When titanium on the indium site (Ti_In) in zinc indium gallium oxide (ZnInGaO4) in R3m, No. 160 (ordered host, 1×10²⁰ defects per cm³ in charge state +1, excluding free-carrier scattering) is calculated with PBEsol (partly with r2SCAN force constants) + T-matrix and Boltzmann transport (remark: the same calculation in r2SCAN missed its lab check on dopants that give free carriers; the defect's scattering is probably a little low; the change in the bonds probably reaches beyond the atoms calculated; the real, disordered material conducts heat much less well), the average rate of phonon scattering by defects at 0.5 THz is 0.012 ns⁻¹, the average rate of phonon scattering by defects at 1 THz is 0.18 ns⁻¹, the average rate of phonon scattering by defects at 1.5 THz is 1.0 ns⁻¹, the average rate of phonon scattering by defects at 2 THz is 3.5 ns⁻¹, the average rate of phonon scattering by defects at 3 THz is 30 ns⁻¹ and the average rate of phonon scattering by defects at 4 THz is 49 ns⁻¹.
We ran r2SCAN + T-matrix and Boltzmann transport on hafnium on the carbon site (Hf_C) in zinc-blende SiC (q = 0, Hf displaced into an interstitial–vacancy-like geometry, n_def = 1 × 10²⁰ cm⁻³) (remark: this method missed its lab check) and found that its average rate of phonon scattering by defects at 2 THz is 8.0 ns⁻¹, its average rate of phonon scattering by defects at 3 THz is 970 ns⁻¹, its average rate of phonon scattering by defects at 4 THz is 120 ns⁻¹, its average rate of phonon scattering by defects at 6 THz is 110 ns⁻¹, its average rate of phonon scattering by defects at 8 THz is 250 ns⁻¹ and its average rate of phonon scattering by defects at 12 THz is 190 ns⁻¹.